HSE06 (relaxed in HSE06) + transition-state theory with r2SCAN prefactors gives H_i in a-In-Zn-O (In:Zn = 1:5) (realization no. 3 of the 150-atom cell) (remark: a learned potential made the glass; the activation energy is too high, to judge by measurements) a log10 of the frequency factor D_0 for diffusion in cm²/s, charge +1, 100–400 °C of -1.3. HSE06 (relaxed in HSE06) + transition-state theory with r2SCAN prefactors gives interstitial H in amorphous In2O3 (180-atom sample no. 3) (remark: a learned potential made the glass; the activation energy is too high, to judge by measurements) a log10 of the frequency factor D_0 for diffusion in cm²/s, charge +1, 100–400 °C of -1.8. DD-PBE0 + transition-state theory with r2SCAN prefactors gives hydrogen interstitial defect in amorphous In-Ga-Zn oxide of metal composition In:Ga:Zn = 1:1:2 (realization no. 4 of the 162-atom cell) (remark: a learned potential made the glass; the activation energy is too high, to judge by measurements) a log10 of the frequency factor D_0 for diffusion in cm²/s, charge +1, 100–400 °C of -1.7. HISS + transition-state theory with r2SCAN prefactors gives missing oxygen atom in amorphous In-Ga-Zn oxide with In, Ga and Zn in the atomic ratio 3:1:2 (realization no. 3 of the 168-atom cell) (remark: a learned potential made the glass; not checked against measurements; corrected for the glass's own relaxation) a log10 of the frequency factor D_0 for diffusion in cm²/s, charge +2, 100–400 °C of -1.2.